Simulation summary

Crystal & Space group & Theory & Result \\
\hline
Ti3Pd4In & Pmma & r2SCAN & Ti 3d contribution to N(EF) in states per eV per Ti atom 1.15; Pd 4d contribution to N(EF) in states per eV per Pd atom 0.23; In 5s contribution to N(EF) in states per eV per In atom 0.021; In 5p contribution to N(EF) in states per eV per In atom 0.30 \\
tetragonal CaMnFeSi2 & I-4m2, No. 119 & r2SCAN & Ca 3d contribution to N(EF) in states per eV per Ca atom 0.21; Mn 3d contribution to N(EF) in states per eV per Mn atom 0.58; Fe 3d contribution to N(EF) in states per eV per Fe atom 0.82; Si 3p contribution to N(EF) in states per eV per Si atom 0.22 \\
cubic CaPd4Ag & F-43m, No. 216 & r2SCAN & Ca 3d contribution to N(EF) in states per eV per Ca atom 0.22; Pd 4d contribution to N(EF) in states per eV per Pd atom 0.62; Ag 4d contribution to N(EF) in states per eV per Ag atom 0.026 \\
monoclinic NbRh6Pt2 & C2/m, No. 12 & r2SCAN & Nb 4d contribution to N(EF) in states per eV per Nb atom 0.37; Rh 4d contribution to N(EF) in states per eV per Rh atom 1.10; Pt 5d contribution to N(EF) in states per eV per Pt atom 0.78 \\